tetragonal Si<sub>5</sub>CGe<sub>4</sub> (I-4m2, no. 119), (001) biaxial strain, ε = +1%
functional: PBE
density of states within about 0.2 eV of the Fermi level: 0.068 states/eV per atom
energy relative to the unstrained cell: 1.874 meV/atom
mean in-plane stress, positive in tension: 1.592 GPa